DFT results

An O atom (bonded to 2 Ga and 1 Zn; 2.81 Å from the defect) at interstitial H (charge -1; as a hydroxyl; nearest metals Ga at 2.3 Å, Zn at 2.4 Å, Zn at 2.7 Å, Ga at 2.8 Å and In at 2.9 Å) in amorphous InGaZnO4 of low density (5.53 g/cm³) was studied in LAK on r2SCAN geometries (remark: such values missed their lab check; a learned potential made the glass; metals trap two of the electrons, and in HSE06 such forms are almost never as stable as charge +1), where its nuclear quadrupole coupling constant C_Q of ¹⁷O equals 4.86 MHz.

An O atom (bonded to 3 In and 1 Zn; 3.80 Å from the defect) at interstitial H (charge +1; as a hydroxyl; nearest metals Zn at 2.2 Å, Ga at 2.4 Å, Zn at 2.4 Å, In at 2.6 Å and In at 2.8 Å) in non-crystalline In–Ga–Zn oxide with [In]:[Ga]:[Zn] = 2:1:1 was studied in LAK on r2SCAN geometries (remark: such values missed their lab check; a learned potential made the glass), where its nuclear quadrupole coupling constant C_Q of ¹⁷O equals -3.86 MHz.

An O atom (bonded to 2 Ga and 2 Zn; 2.99 Å from the defect) at an O vacancy (charge 0; the missing O was bonded to 2 In and 2 Zn; nearest metals In at 1.7 Å, In at 2.2 Å, Zn at 2.2 Å, Zn at 2.6 Å and In at 3.4 Å) in non-crystalline In–Ga–Zn oxide with [In]:[Ga]:[Zn] = 4:2:3 was studied in LAK on r2SCAN geometries (remark: such values missed their lab check; a learned potential made the glass), where its nuclear quadrupole coupling constant C_Q of ¹⁷O equals 2.74 MHz.

An O atom (bonded to 1 In and 3 Zn at 2.02 to 2.10 Å) in non-crystalline In–Ga–Zn oxide with [In]:[Ga]:[Zn] = 1:3:2 (defect-free, quenched sample 4) was studied in r²SCAN (remark: such values missed their lab check; a learned potential made the glass), where its nuclear quadrupole coupling constant C_Q of ¹⁷O equals -1.94 MHz and its electric field gradient asymmetry parameter equals 0.69.

Within HSE06 on r2SCAN geometries, an O atom (bonded to 3 In; 3.47 Å from the defect) at an O vacancy (charge +2; the missing O was bonded to 2 In and 1 Ga; nearest metals In at 2.5 Å, In at 2.6 Å, Ga at 2.9 Å, Ga at 3.1 Å and In at 3.5 Å) in amorphous indium gallium oxide with an atomic In:Ga ratio of 3:1 (remark: such values missed their lab check; a learned potential made the glass) is found to have a nuclear quadrupole coupling constant C_Q of ¹⁷O of 5.97 MHz.

An O atom (bonded to 1 Ga and 3 Zn; 2.83 Å from the defect) at an O vacancy holding one H (charge -1; as H on metal; the missing O was bonded to 2 Ga and 1 Zn; nearest metals Ga at 1.4 Å, Zn at 1.5 Å, Ga at 2.1 Å, Zn at 3.1 Å and Ga at 3.3 Å) in amorphous gallium zinc oxide with an atomic Ga:Zn ratio of 2:1 was studied in HSE06 on r2SCAN geometries (remark: such values missed their lab check; a learned potential made the glass; metals trap two of the electrons, and in HSE06 such forms are almost never as stable as charge +1), where its nuclear quadrupole coupling constant C_Q of ¹⁷O equals -2.04 MHz.

An O atom (bonded to 2 In, 1 Ga and 1 Zn; 3.20 Å from the defect) at interstitial H (charge -1; as a hydroxyl; nearest metals Zn at 2.3 Å, Zn at 2.4 Å, In at 2.7 Å, In at 2.7 Å and In at 3.1 Å) in non-crystalline In–Ga–Zn oxide with [In]:[Ga]:[Zn] = 5:1:6 was studied in LAK on r2SCAN geometries (remark: such values missed their lab check; a learned potential made the glass; metals trap two of the electrons, and in HSE06 such forms are almost never as stable as charge +1; includes a lasting rearrangement of the glass; the sign means little, as η is near 1), where its nuclear quadrupole coupling constant C_Q of ¹⁷O equals -2.61 MHz.

Within HSE06 on r2SCAN geometries, an O atom (bonded to 2 In and 1 Ga at 1.85 to 2.06 Å) in amorphous In-Ga-Zn oxide (In:Ga:Zn = 3:1:2) (defect-free, quenched sample 5) (remark: such values missed their lab check; a learned potential made the glass) is found to have a nuclear quadrupole coupling constant C_Q of ¹⁷O of 6.19 MHz.